formula	case	method	remark	decadic logarithm of the forward rate constant in 1/s, corrected for zero-point energy, at 125 °C	decadic logarithm of the forward rate constant in 1/s, corrected for zero-point energy, at 400 °C	log10 of the ZPE-corrected reverse rate constant in s⁻¹ at 125 °C	log10 of the ZPE-corrected reverse rate constant in s⁻¹ at 400 °C
Ge DB (Ge_2Si back-bonded) near SiO2/relaxed Si0.25Ge0.75(001)	0.5 Å into the Si0.25Ge0.75 from interface 2, total charge 0, reaction: Ge• + H2O → Ge-OH + H	RPBE + transition-state theory with a kT/h prefactor	one path at one site in one model; the released atom ends up bonded, not free; not checked against measurements	-1.0	4.9	6.3	9.2